Relaxed structures from a DFT study of Au on Al's site at the Al core of the 30° Shockley partial in AlSb (F-43m)

They can include metastable forms and reference structures, such as a clean host or a free molecule. Learned potentials proposed many of the starting structures, and made any amorphous part.

The defect in the dipole's cell (Al287AuSb288, charge +1, net moment 1 μB), relaxed in r2SCAN:
576
Lattice="23.3494 -21.4254 1.0394 22.1577 21.4254 -0.9375 0 0 17.4789" pbc="T T T"
Sb 13.61 10.249 -0.393
Al 16.149 11.141 -0.271
Al 31.29 11.136 -0.326
Sb 16.174 13.829 -0.256
Sb 18.729 6.684 -0.206
Sb 26.302 6.67 -0.164
Al 21.258 7.563 -0.168
Al 28.813 7.564 -0.216
Sb 21.228 10.238 -0.191
Sb 28.784 10.232 -0.235
Al 23.753 11.123 -0.183
Sb 23.754 13.798 -0.153
Al 18.717 14.706 -0.175
Al 26.273 14.688 -0.183
Sb 23.862 3.105 -0.073
Al 18.801 4.011 -0.129
Al 26.372 3.999 -0.091
Sb 18.781 17.386 -0.096
Sb 26.3 17.363 -0.106
Al 21.322 18.288 -0.062
Sb 14.122 -0.49 0.139
Sb 21.488 -0.455 0.073
Al 23.998 0.434 0.064
Al 16.578 0.456 0.055
Al 21.646 -3.126 0.192
Al 14.144 -3.172 0.3
Al 29.259 -3.123 0.283
Sb 31.907 -7.563 0.435
Al 11.685 -6.871 0.497
Al 34.438 -6.625 0.54
Sb 11.714 -4.241 0.505
Sb 34.459 -3.919 0.452
Sb 9.136 -7.635 0.64
Al 6.646 -3.154 0.766
Al 37.016 -3.06 0.887
Sb 6.7 -0.461 0.926
Al 4.252 0.486 1.031
Sb 44.853 -0.453 1.121
Al 42.341 0.455 1.163
Sb 37.151 -0.393 1.295
Sb 4.612 3.142 1.31
Al 7.179 4.012 1.39
Sb 7.237 6.691 1.495
Al 37.56 4.084 1.602
Sb 37.615 6.742 1.647
Al 9.789 7.547 1.705
Sb 12.441 3.072 1.827
Sb 35.057 3.256 1.823
Al 32.577 7.616 1.821
Sb 32.567 10.276 1.834
Al 12.341 11.169 1.768
Sb 14.91 6.683 1.873
Sb 17.425 10.253 1.927
Sb 10.439 -0.673 1.994
Al 14.968 4.005 1.958
Sb 22.524 6.671 2.027
Sb 30.083 6.688 1.961
Al 17.445 7.573 1.961
Al 25.044 7.557 2.023
Sb 25.011 10.229 2
Al 19.96 11.134 1.987
Al 27.527 11.116 1.96
Sb 19.973 13.813 2.014
Sb 27.52 13.786 1.985
Al 22.503 14.702 2.037
Sb 20.076 3.113 2.081
Sb 27.637 3.109 2.102
Al 22.597 3.998 2.102
Al 30.134 4.016 2.05
Sb 22.556 17.379 2.118
Al 25.081 18.284 2.101
Sb 32.713 -0.457 2.191
Al 27.785 0.439 2.244
Al 22.913 -17.391 2.336
Sb 17.737 -0.451 2.302
Sb 25.285 -0.462 2.255
Al 12.823 0.446 2.255
Al 20.245 0.446 2.262
Sb 20.386 -18.298 2.366
Sb 22.986 -14.717 2.43
Al 25.516 -13.825 2.446
Sb 22.926 -4.017 2.386
Al 17.88 -3.124 2.409
Al 25.447 -3.131 2.4
Al 17.969 -13.805 2.495
Sb 17.975 -11.136 2.527
Sb 25.542 -11.148 2.482
Al 28.075 -10.264 2.534
Al 20.492 -10.249 2.48
Sb 20.468 -7.576 2.466
Sb 28.067 -7.586 2.51
Al 15.421 -6.71 2.548
Al 22.988 -6.69 2.454
Sb 15.379 -4.034 2.499
Sb 30.556 -4.017 2.504
Al 30.599 -6.694 2.595
Al 10.401 -3.288 2.616
Al 33.079 -3.083 2.564
Al 35.038 0.714 2.617
Sb 33.164 -11.181 2.696
Al 12.934 -10.294 2.67
Sb 12.922 -7.631 2.706
Sb 35.713 -7.558 2.752
Al 7.875 -6.762 2.841
Sb 7.887 -4.098 2.9
Al 38.261 -6.698 2.964
Sb 38.323 -4.017 3.041
Al 8.165 0.456 2.995
Al 40.884 -3.14 3.141
Sb 3.065 -0.457 3.213
Al 0.567 0.461 3.259
Sb 41.139 -0.469 3.35
Al 38.647 0.414 3.424
Sb 8.503 3.082 3.558
Sb 38.8 3.107 3.725
Al 11.079 3.91 3.944
Sb 11.073 6.615 3.92
Al 36.364 7.614 3.855
Al 33.862 4.178 4.026
Sb 33.829 6.815 4.008
Al 13.607 7.553 4.034
Sb 13.609 10.249 3.977
Al 31.31 11.129 4.046
Sb 28.795 10.241 4.135
Al 16.149 11.136 4.103
Sb 16.173 13.821 4.122
Sb 16.254 3.112 4.184
Sb 31.422 3.108 4.208
Al 18.788 4.002 4.243
Sb 18.72 6.678 4.162
Sb 26.317 6.672 4.207
Al 21.25 7.563 4.201
Al 28.828 7.571 4.153
Sb 21.226 10.239 4.174
Al 23.752 11.129 4.184
Sb 23.763 13.806 4.21
Al 18.713 14.701 4.203
Al 26.285 14.699 4.183
Sb 23.874 3.108 4.299
Al 26.384 3.999 4.283
Sb 18.774 17.378 4.289
Sb 26.34 17.379 4.256
Al 21.31 18.283 4.317
Sb 21.544 -0.452 4.441
Al 24.049 0.44 4.44
Al 31.52 0.416 4.408
Sb 24.159 -18.289 4.515
Al 26.699 -17.385 4.538
Sb 29.024 -0.461 4.461
Al 16.41 0.448 4.452
Al 19.143 -17.393 4.572
Sb 26.778 -14.71 4.634
Al 21.732 -13.819 4.624
Sb 24.257 -7.579 4.648
Sb 19.153 -4.018 4.591
Sb 26.729 -4.024 4.606
Al 21.663 -3.124 4.564
Sb 13.88 -0.472 4.564
Sb 19.213 -14.716 4.66
Al 29.318 -13.825 4.708
Sb 21.749 -11.143 4.662
Sb 29.357 -11.142 4.732
Al 16.721 -10.253 4.725
Al 24.274 -10.255 4.664
Sb 16.699 -7.585 4.717
Al 19.21 -6.69 4.654
Al 26.786 -6.698 4.681
Al 14.1 -3.142 4.673
Al 29.253 -3.125 4.656
Sb 14.214 -11.159 4.823
Sb 31.914 -7.559 4.801
Sb 34.48 -3.908 4.801
Al 31.898 -10.255 4.855
Al 11.626 -6.7 4.874
Al 34.447 -6.616 4.901
Sb 11.592 -4.003 4.888
Sb 9.132 -7.627 5.011
Al 6.709 -3.158 5.128
Al 37.068 -3.104 5.232
Sb 6.973 -0.474 5.231
Al 35.121 0.711 5.238
Al 4.443 0.456 5.352
Sb 44.824 -0.46 5.53
Sb 37.45 -0.474 5.645
Al 42.332 0.457 5.587
Sb 4.638 3.128 5.665
Al 7.195 4.003 5.737
Al 37.61 4.091 5.934
Sb 7.247 6.685 5.851
Sb 37.632 6.748 6.014
Sb 35.128 3.226 6.143
Al 9.794 7.547 6.067
Al 12.341 11.174 6.136
Sb 12.399 3.046 6.22
Sb 14.896 6.664 6.247
Al 32.588 7.611 6.23
Sb 32.57 10.272 6.224
Al 14.944 3.98 6.337
Sb 30.091 6.682 6.33
Al 17.435 7.557 6.331
Sb 17.424 10.236 6.296
Al 27.524 11.115 6.327
Sb 20.078 3.116 6.445
Al 30.157 4.008 6.377
Sb 22.523 6.675 6.393
Al 25.042 7.56 6.385
Sb 25.007 10.232 6.366
Al 19.959 11.123 6.356
Sb 19.981 13.8 6.38
Sb 27.512 13.784 6.358
Al 22.509 14.697 6.403
Sb 32.992 -0.384 6.542
Sb 27.655 3.106 6.473
Al 22.596 4.002 6.465
Sb 22.57 17.374 6.478
Al 25.094 18.287 6.457
Sb 17.761 -0.456 6.602
Al 20.26 0.448 6.593
Sb 20.387 -18.292 6.741
Al 22.911 -17.384 6.712
Sb 25.307 -0.456 6.654
Al 27.819 0.437 6.652
Sb 22.988 -14.709 6.801
Al 25.516 -13.812 6.818
Sb 20.472 -7.571 6.843
Al 22.992 -6.685 6.829
Sb 15.381 -4.039 6.84
Sb 22.931 -4.012 6.764
Al 17.881 -3.127 6.763
Al 25.453 -3.127 6.775
Al 12.666 0.427 6.806
Al 17.983 -13.797 6.861
Sb 17.981 -11.128 6.902
Sb 25.548 -11.136 6.851
Al 28.082 -10.25 6.906
Al 20.498 -10.243 6.853
Sb 28.083 -7.57 6.878
Al 15.427 -6.712 6.903
Sb 30.595 -3.989 6.865
Al 33.125 -3.041 6.914
Al 12.935 -10.293 7.007
Sb 12.925 -7.633 7.002
Al 30.618 -6.673 6.96
Sb 33.166 -11.18 7.063
Sb 35.709 -7.551 7.123
Al 7.867 -6.77 7.217
Al 10.374 -3.283 7.19
Al 38.261 -6.705 7.345
Sb 7.863 -4.109 7.305
Sb 38.318 -4.023 7.43
Al 40.875 -3.134 7.523
Sb 3.136 -0.454 7.509
Al 8 0.484 7.549
Al 0.644 0.464 7.579
Sb 10.369 -0.665 7.805
Sb 41.085 -0.456 7.773
Al 38.596 0.5 7.861
Sb 8.461 3.112 7.948
Sb 38.799 3.164 8.111
Al 36.369 7.62 8.218
Al 11.054 3.925 8.326
Sb 11.063 6.625 8.292
Sb 13.608 10.25 8.345
Al 33.897 4.019 8.379
Sb 33.873 6.699 8.377
Al 13.602 7.554 8.404
Al 31.291 11.136 8.411
Sb 18.726 6.686 8.532
Al 28.816 7.561 8.512
Sb 21.226 10.24 8.547
Sb 28.785 10.231 8.501
Al 16.153 11.123 8.471
Sb 16.186 13.804 8.486
Sb 16.274 3.113 8.551
Sb 31.411 3.138 8.579
Al 18.797 4.013 8.609
Al 26.375 4 8.638
Sb 26.304 6.672 8.572
Al 21.254 7.566 8.57
Al 23.75 11.126 8.554
Sb 23.752 13.801 8.585
Al 18.725 14.692 8.567
Al 26.271 14.691 8.555
Sb 18.799 17.369 8.644
Sb 26.297 17.366 8.632
Al 31.717 0.491 8.738
Sb 23.865 3.107 8.663
Al 21.338 18.281 8.681
Sb 21.496 -0.451 8.813
Sb 29.186 -0.442 8.823
Al 24.008 0.436 8.805
Al 16.572 0.456 8.794
Sb 24.18 -18.286 8.876
Al 26.716 -17.385 8.895
Al 21.649 -3.121 8.933
Sb 14.117 -0.49 8.877
Al 19.161 -17.382 8.951
Sb 19.221 -14.707 9.032
Sb 26.786 -14.709 8.994
Al 21.74 -13.813 8.997
Sb 21.759 -11.137 9.032
Al 24.283 -10.246 9.035
Sb 24.272 -7.57 9.017
Al 19.198 -6.686 9.025
Al 26.801 -6.683 9.049
Sb 19.135 -4.013 8.962
Sb 26.755 -4.006 8.974
Al 14.142 -3.172 9.039
Al 29.288 -3.115 9.02
Al 29.328 -13.833 9.071
Sb 29.361 -11.147 9.099
Al 16.71 -10.252 9.095
Sb 16.682 -7.581 9.09
Sb 14.193 -11.138 9.193
Al 31.899 -10.256 9.224
Sb 31.913 -7.558 9.171
Al 11.684 -6.87 9.236
Sb 11.712 -4.241 9.244
Sb 34.465 -3.902 9.18
Al 34.443 -6.613 9.275
Sb 9.135 -7.635 9.379
Al 6.644 -3.152 9.505
Al 37.043 -3.105 9.612
Sb 6.697 -0.459 9.665
Al 4.249 0.487 9.771
Sb 44.937 -0.465 9.869
Al 42.452 0.454 9.907
Sb 37.291 -0.436 10.007
Sb 4.609 3.144 10.048
Al 7.178 4.011 10.129
Sb 7.237 6.692 10.234
Al 37.618 4.104 10.342
Sb 37.634 6.758 10.385
Al 9.788 7.547 10.444
Al 32.581 7.613 10.545
Al 12.34 11.169 10.507
Sb 12.439 3.072 10.566
Sb 35.125 3.241 10.614
Sb 14.909 6.682 10.612
Sb 32.567 10.274 10.572
Sb 10.436 -0.672 10.731
Al 14.966 4.004 10.697
Sb 30.085 6.689 10.69
Al 17.445 7.569 10.704
Sb 17.427 10.247 10.674
Sb 25.008 10.232 10.736
Al 19.961 11.129 10.73
Al 27.525 11.117 10.693
Sb 27.518 13.787 10.722
Sb 20.072 3.115 10.817
Sb 27.639 3.108 10.827
Al 22.593 4.001 10.834
Al 30.132 4.018 10.757
Sb 22.521 6.674 10.763
Al 25.04 7.56 10.755
Sb 19.977 13.806 10.759
Al 22.505 14.698 10.78
Al 25.085 18.283 10.845
Sb 22.561 17.375 10.865
Sb 17.731 -0.451 11.038
Sb 25.318 -0.455 10.984
Al 12.82 0.446 10.994
Al 20.238 0.447 10.994
Al 27.832 0.44 10.962
Sb 20.415 -18.294 11.107
Al 22.933 -17.384 11.078
Sb 22.935 -4.011 11.124
Al 17.878 -3.124 11.147
Al 25.457 -3.125 11.136
Sb 32.891 -0.407 11.063
Sb 22.997 -14.709 11.17
Al 17.988 -13.794 11.233
Al 25.525 -13.817 11.186
Sb 25.551 -11.139 11.222
Al 20.5 -10.242 11.219
Sb 20.475 -7.57 11.206
Sb 28.081 -7.572 11.249
Al 22.995 -6.683 11.193
Sb 15.377 -4.034 11.239
Sb 30.588 -3.993 11.244
Sb 17.983 -11.128 11.266
Al 28.084 -10.253 11.273
Al 15.42 -6.709 11.287
Al 30.615 -6.678 11.332
Al 33.125 -3.078 11.326
Sb 33.163 -11.18 11.436
Al 12.934 -10.292 11.409
Sb 12.921 -7.63 11.446
Al 10.399 -3.286 11.355
Al 35.299 0.7 11.408
Sb 35.711 -7.555 11.492
Al 7.872 -6.759 11.577
Sb 7.885 -4.095 11.639
Al 38.268 -6.726 11.701
Al 8.162 0.456 11.735
Sb 38.339 -4.048 11.769
Al 40.903 -3.162 11.878
Sb 3.084 -0.46 11.966
Al 0.593 0.46 12.021
Sb 41.249 -0.498 12.077
Al 38.798 0.424 12.07
Sb 8.501 3.082 12.298
Sb 38.838 3.104 12.463
Al 36.366 7.607 12.589
Al 11.078 3.909 12.684
Al 33.808 4.182 12.739
Sb 11.073 6.614 12.659
Sb 33.825 6.822 12.744
Sb 13.609 10.248 12.716
Al 13.608 7.551 12.774
Al 16.149 11.134 12.848
Al 31.304 11.135 12.776
Sb 16.254 3.112 12.923
Sb 31.372 3.137 12.944
Sb 18.721 6.676 12.904
Sb 26.311 6.674 12.939
Al 21.251 7.561 12.941
Al 28.821 7.574 12.88
Sb 21.228 10.237 12.917
Sb 28.791 10.243 12.869
Al 23.753 11.126 12.925
Sb 16.172 13.82 12.87
Al 18.714 14.694 12.947
Al 26.286 14.697 12.924
Sb 23.867 3.109 13.028
Al 18.789 4.001 12.983
Al 26.375 4.002 13.006
Sb 23.765 13.804 12.954
Sb 18.774 17.372 13.037
Sb 26.342 17.377 13
Al 21.312 18.279 13.062
Sb 21.537 -0.454 13.167
Sb 29.04 -0.453 13.196
Al 16.408 0.448 13.19
Al 24.04 0.44 13.153
Al 31.531 0.466 13.193
Sb 24.168 -18.288 13.261
Al 19.177 -17.388 13.315
Al 26.705 -17.384 13.282
Sb 19.151 -4.02 13.328
Sb 26.738 -4.016 13.344
Al 21.661 -3.125 13.299
Sb 13.879 -0.472 13.303
Sb 19.222 -14.713 13.401
Sb 26.78 -14.708 13.375
Al 21.741 -13.816 13.365
Al 29.32 -13.825 13.449
Sb 21.753 -11.14 13.402
Al 24.279 -10.251 13.403
Sb 24.262 -7.575 13.387
Al 19.209 -6.692 13.392
Al 26.792 -6.691 13.419
Al 14.099 -3.142 13.412
Al 29.266 -3.117 13.393
Sb 29.357 -11.141 13.472
Al 16.719 -10.258 13.463
Sb 16.697 -7.588 13.456
Sb 31.909 -7.561 13.543
Sb 14.211 -11.163 13.563
Al 31.896 -10.257 13.596
Al 11.625 -6.699 13.613
Sb 11.591 -4.002 13.628
Sb 34.464 -3.926 13.567
Sb 9.129 -7.622 13.747
Al 34.442 -6.633 13.652
Al 6.71 -3.158 13.87
Al 37.039 -3.139 13.922
Sb 6.977 -0.475 13.976
Au 35.028 0.643 13.999
Al 4.449 0.455 14.105
Sb 37.409 -0.46 14.154
Sb 44.826 -0.463 14.284
Al 42.333 0.455 14.346
Sb 4.641 3.127 14.409
Al 7.197 4.002 14.479
Sb 7.248 6.685 14.591
Al 37.573 4.031 14.662
Sb 37.605 6.709 14.75
Al 9.795 7.547 14.807
Sb 35.036 3.244 14.868
Al 12.343 11.168 14.878
Sb 12.4 3.046 14.96
Sb 14.897 6.664 14.987
Al 32.567 7.627 14.957
Sb 17.425 10.238 15.041
Sb 32.562 10.285 14.955
Al 14.946 3.979 15.077
Al 30.114 4.029 15.122
Sb 22.525 6.672 15.132
Sb 30.072 6.698 15.066
Al 17.437 7.558 15.074
Al 25.044 7.557 15.124
Sb 25.008 10.229 15.106
Al 19.96 11.123 15.099
Al 27.525 11.112 15.066
Sb 19.981 13.801 15.126
Sb 27.514 13.781 15.098
Al 22.509 14.696 15.145
Sb 20.079 3.114 15.184
Sb 27.623 3.11 15.203
Al 22.598 4 15.204
Sb 22.569 17.373 15.224
Al 25.093 18.285 15.2
Sb 17.761 -0.457 15.339
Al 20.261 0.446 15.327
Sb 25.264 -0.464 15.37
Sb 32.892 -0.354 15.367
Al 27.759 0.439 15.355
Sb 20.394 -18.294 15.491
Al 22.919 -17.385 15.458
Sb 22.989 -14.71 15.544
Sb 22.923 -4.02 15.5
Al 17.88 -3.129 15.501
Al 25.443 -3.133 15.508
Al 12.669 0.427 15.547
Al 17.966 -13.822 15.6
Al 25.517 -13.812 15.559
Sb 17.968 -11.148 15.64
Sb 25.548 -11.135 15.592
Al 20.489 -10.256 15.592
Al 28.083 -10.249 15.646
Sb 20.464 -7.582 15.581
Sb 28.083 -7.566 15.619
Al 15.426 -6.714 15.642
Al 22.985 -6.694 15.566
Sb 15.38 -4.041 15.579
Sb 30.593 -3.974 15.611
Al 12.932 -10.295 15.746
Sb 12.924 -7.635 15.741
Al 30.62 -6.668 15.704
Al 33.133 -3.032 15.69
Sb 33.166 -11.181 15.803
Sb 35.708 -7.558 15.867
Al 10.375 -3.283 15.93
Al 7.867 -6.771 15.957
Sb 7.865 -4.11 16.046
Al 38.248 -6.679 16.077
Sb 38.288 -3.98 16.166
Al 40.854 -3.127 16.255
Sb 3.127 -0.455 16.258
Al 0.63 0.46 16.337
Al 8.006 0.484 16.292
Sb 10.373 -0.665 16.548
Sb 40.955 -0.44 16.47
Al 38.418 0.502 16.57
Sb 8.464 3.113 16.689
Sb 38.761 3.151 16.852
Sb 11.065 6.625 17.032
Al 36.355 7.604 16.959
Al 11.057 3.925 17.066
Al 33.822 4.048 17.117
Sb 33.842 6.726 17.101
Al 13.604 7.554 17.144
Sb 16.277 3.113 17.291
Sb 31.347 3.145 17.317
Sb 29.035 -0.458 17.543
Al 31.518 0.482 17.473
Sb 24.179 -18.29 17.623
Al 26.716 -17.387 17.638
Al 19.134 -17.395 17.686
Sb 26.784 -14.711 17.736
Al 21.726 -13.823 17.735
Sb 19.132 -4.017 17.7
Sb 26.733 -4.02 17.712
Sb 19.204 -14.719 17.773
Al 29.326 -13.836 17.811
Sb 29.358 -11.15 17.839
Sb 21.749 -11.147 17.772
Al 16.705 -10.26 17.833
Al 24.274 -10.256 17.774
Sb 16.679 -7.587 17.829
Sb 24.26 -7.581 17.756
Al 19.194 -6.692 17.764
Al 26.788 -6.695 17.789
Sb 14.188 -11.149 17.929
Al 31.896 -10.26 17.963
